α-cristobalite SiO2(101) with 4.9 single silanols per nm², reaction O-Sn(iPr)(NMe2)2* + NH3 → O-Sn(iPr)(NH2)(NMe2)* + HNMe2 (co-reactant's ligand exchange; following O-H* + Sn(iPr)(NMe2)3 → O-Sn(iPr)(NMe2)2* + HNMe2; the grafted Sn is bonded to one O of the surface), 1.63 nm² cell
functional: HSE06-D3(BJ)//r2SCAN+rVV10 with a ωB97M-V cluster correction
remark: r2SCAN+rVV10 missed its lab check on barriers; a higher saddle may lie on the way; a lower path may exist; the saddle covers only part of the step
activation barrier (from the adsorbed state): 0.68 eV
transition-state energy (relative to the separated reactants): 0.02 eV
reverse barrier (from the adsorbed products): 0.34 eV
overall barrier (largest rise from any state to a later one, desorption included): 0.85 eV